r2SCAN run on a-In–Ga–Zn–O with cation ratio In:Ga:Zn = 2:3:1, O atom (bonded to 1 In and 2 Ga; 3.36 Å from the defect) at interstitial H (charge +1; as a hydroxyl; nearest metals Zn at 2.3 Å, Ga at 2.6 Å, In at 2.6 Å, In at 2.7 Å and Ga at 2.9 Å) (remark: such values missed their lab check; a learned potential made the glass) finished: quadrupole coupling C_Q of ¹⁷O = 4.84 MHz, field-gradient asymmetry η = 0.65
RPBE//r2SCAN+rVV10 run on bare (111) facet of bixbyite-structured Sc₂O₃, reaction Sc* + TiF4(g) → [1 Ti in Sc's place, with 1 F adsorbed]* + ScF3(g) at a top Sc atom (originally bonded to 5 O), 1.67 nm² surface cell (remark: not checked against measurements) finished: reaction energy of the conversion = -0.04 eV
r2SCAN+rVV10 run on β-Si₃N₄(0001) slab whose surface carries 6.0 F atoms and 6.0 NH species per nm², ligand transfer F* + AlCl2(CH3) → Cl* + AlFCl(CH3), which hands Cl to a top Si atom (originally bonded to 3 N and 1 F), 1.50 nm² surface cell (remark: this method missed its lab check on barriers; a higher saddle may lie on the way; a lower path may exist) finished: activation barrier (from the adsorbed state) = 1.51 eV, transition-state energy (relative to the separated reactants) = 0.57 eV, reverse barrier (from the adsorbed products) = 1.17 eV
r2SCAN with HSE06 band edges run on ordered Ga₀.₇₅Al₀.₂₅P (space group P4̄3m, cubic), point defect Siᵢ, chemically ordered alloy (remark: a lower state may be missing; the guest may have taken a host atom's site) finished: transition level above valence band (+2/0) = 1.10 eV, transition level below conduction band (+2/0) = 1.19 eV, transition level above valence band (0/-2) = 1.98 eV, transition level below conduction band (0/-2) = 0.31 eV
RPBE run on interstitial H at the Σ5 (310)[001] symmetric tilt grain boundary in rock-salt TiN, 1 solute atom per 0.57 nm² (remark: not checked against measurements) finished: Rice-Wang change in the work of separation per solute atom (negative if embrittling) (solute at its most stable site on either fracture surface) = -0.59 eV
LDA run on polar Pca2₁ HfO₂ with cation-site Y and anion-site H fractions of 6.25% and 3.12% respectively, zero stress, single Hf₃₀Y₂O₆₂H₂ SQS, single domain, axis 1 ∥ long axis, axis 3 ∥ P (fluorite reference) (remark: not checked against measurements) finished: piezoelectric constant d33 = -2.6 pm/V, piezoelectric constant d31 = -1.1 pm/V, piezoelectric constant d32 = -1.9 pm/V, piezoelectric constant d15 = -1.2 pm/V, piezoelectric constant d24 = 7.2 pm/V, piezoelectric constant d33,f of a clamped film (along c) = -3.64 pm/V
PBEsol on HSE06 geometries run on α-Al2O3 (space group R-3c), Mn on Al's site, charge +1, spin 3/2, about C3 symmetry, nucleus: Al with 6 O at 1.85 to 1.97 Å, 3.49 Å from the atom with the most spin, mean of 3 alike finished: net spin on the atom (in its Voronoi cell) = 0.002 electrons
r2SCAN run on In-Ga-O in the amorphous phase (In:Ga at. ratio 1:5), 13 non-hydroxyl O atoms (those within 4 Å of the defect) at interstitial H (charge +1; as a hydroxyl; nearest metals Ga at 2.4 Å, Ga at 2.5 Å, Ga at 2.7 Å, Ga at 2.7 Å and In at 3.5 Å) (remark: not checked against measurements; a learned potential made the glass; includes a lasting rearrangement of the glass; without the cell's charged background, about 0.2 eV higher per unit of positive charge) finished: mean initial-state O 1s binding-energy shift (relative to the same atoms without the defect) = -0.02 eV